When a nearest-neighbor Mn_Ga–Mg_Ga pair in hexagonal gallium(III) nitride (charge +1, spin 1, about Cs symmetry, nucleus: Ga with 4 N at 1.93 to 2.05 Å, 3.19 Å from the atom with the most spin) is calculated with PBEsol on HSE06 geometries (remark: the isotropic part lacks core polarization), the ⁶⁹Ga isotropic hyperfine coupling is 26.1 MHz and the b(⁶⁹Ga) (axial hf term, A∥ = a + 2b) is 2.00 MHz.
When a nearest-neighbor Mg_Ga–Ge_Ga pair in beta-gallia (charge +1, spin 1/2, on the Ga site with 4 O at a mean 1.84 Å and the Ga site with 6 O at a mean 2.00 Å, about C1 symmetry, nucleus: Ga with 4 O at 1.82 to 1.91 Å, 3.27 Å from the atom with the most spin) is calculated with r2SCAN on HSE06 geometries (remark: the isotropic part lacks core polarization; in a test radical the isotropic part was over 25% off the all-electron value), the ⁶⁹Ga isotropic hyperfine coupling is -44.5 MHz and the b(⁶⁹Ga) (axial hf term, A∥ = a + 2b) is 0.90 MHz.
When the point defect Au_Ga in ZB gallium(III) arsenide (charge 0, spin 1, about C3v symmetry, nucleus: Ga with 4 As at 2.43 to 2.45 Å, 4.12 Å from the atom with the most spin, mean of 3 alike) is calculated with DD-PBE0 on HSE06 geometries (remark: the ground state is unsure; sensitive to the k-mesh; rough, as it's sensitive to the k-mesh; the isotropic part lacks core polarization), the ⁶⁹Ga isotropic hyperfine coupling is -14.3 MHz and the b(⁶⁹Ga) (axial hf term, A∥ = a + 2b) is -0.32 MHz.
We ran r2SCAN on HSE06 geometries on a nearest-neighbor Vac_Ga–S_P pair in 3C-gallium(III) phosphide (charge 0, spin 1, about C3v symmetry, nucleus: Ga with 4 P at 2.36 Å, 4.59 Å from the atom with the most spin, mean of 6 alike) (remark: the isotropic part lacks core polarization; in a test radical the isotropic part was over 25% off the all-electron value) and found that its ⁶⁹Ga isotropic hyperfine coupling is -4.99 MHz and its b(⁶⁹Ga) (axial hf term, A∥ = a + 2b) is -0.18 MHz.